A C atom (in C6H16NSi; bonded to 3 H and C; one of 4 alike) of reacted SiH3(NiPr2) (split into C6H16NSi (on Cu and O) and H (on Cu)) on pristine Cu2O(111) (coverage 0.81 per nm²) was studied in PBEsol ΔSCF on r²SCAN+rVV10 geometries (remark: its lab check passed, but had no case like this; another termination may be more stable; the surface is metastable, as it has a lower form; includes a rearrangement of the slab; other products may be lower), where its C 1s core-level binding energy (CLBE, from the surface's pre-adsorption vacuum level, aligned to one measured peak) equals 290.03 eV.
Within DD-RSH-CAM, the Ru_Pb defect in rock salt PbSe is found to have a minimum Ru–Se interatomic distance in charge state +1 of 2.54 Å, a Ru displacement from the ideal lattice site, charge state +1 of 0.06 Å, a minimum Ru–Se interatomic distance in charge state 0 of 2.55 Å and a Ru displacement from the ideal lattice site, charge state 0 of 0.04 Å.